DFT results

(2×2)-O_fcc/Ir(111) at θ_O = 0.25, C atom (in C7H9Ru; bonded to 3 C and Ru) of the adsorbed product of the step Ru(EtCp)2 → Ru(EtCp)* + EtCp*, adsorbate coverage of 0.98 per nm²
functional: r2SCAN ΔSCF on r2SCAN+rVV10 geometries
remark: its lab check passed, but had no case like this; the product may have lower forms
C 1s BE (vs. E$_{F}$, one-point calibration to experiment): 284.66 eV